Calculated properties

ZrPtS₂Se₂, atomically thin sheet, in-plane εxx = εyy = +3.2% | HSE06@PBE | calculated direct gap Eg,dir: 1.859 eV
orthorhombic BrF₃ [Cmc2₁], +2% axial strain in the [001] direction | PBEsol+D3 | hole effective mass mh* harmonically averaged over directions: 1.801 mₑ
hexagonal Rb₃Bi | revPBE (remark: doubtful: it includes the strain energy of another functional's geometry) | formation energy per atom: -0.21 eV/atom
cubic NaMgNdHg [F-43m] | GGA-PBEsol (remark: not the ground state) | a-axis lattice constant: 7.474 angstrom | density: 6.238 g/cm^3 | avg. NN distance rNN: 3.236 angstrom | shortest center-to-vertex distance in the Nd coordination polyhedron: 3.236 angstrom | longest center-to-vertex distance in the Nd coordination polyhedron: 3.236 angstrom